According to MACE-MPA-0 (machine-learned potential), Sr3Sc2O5Te (P4/mmm, No. 123) has an E_f of -3.0 eV per atom. At the WC level, Hf4NbMoC6 (C2/m, No. 12) (remark: doubtful: it includes the strain energy of another functional's geometry) shows an E_f of -0.8 eV per atom. According to DFT-r2SCAN, BeCdZn2Te4 (Cm, No. 8) has an E_f of -0.5 eV per atom. According to PET-OMat-S (machine-learned potential), Fe3CoNi (Cmcm) has an E_f of 0.0 eV per atom. At the DFT-PBEsol level, ZrAuGa (P63mc, No. 186) shows an E_f of -0.7 eV per atom. At the DFT-PBEsol level, Au2AgCuIn2 (C2) shows an E_f of -0.1 eV per atom. At the DFT-PBEsol level, MgZnSn2O6 (Imm2, No. 44) shows an E_f of -1.6 eV per atom. According to vdW-DF-cx, Fe2Bi2O7 (C2/m) has an E_f of -1.2 eV per atom. According to DFT (LDA), In6P3As2Sb (Pmm2, No. 25) (remark: doubtful: it includes the strain energy of another functional's geometry) has an E_f of -0.2 eV per atom. At the r²SCAN+rVV10 level, NbCr7 (I4/mmm, No. 139) (remark: doubtful: a missing or small moment may come from starting with too little spin, or none) shows an E_f of 0.3 eV per atom. According to DFT-HSE06, Ta2Ru2NiCo3 (C2/m, No. 12) has an E_f of 0.0 eV per atom. According to DFT-r2SCAN, Ti3In2 (R-3m, No. 166) (remark: doubtful) has an E_f of -0.2 eV per atom.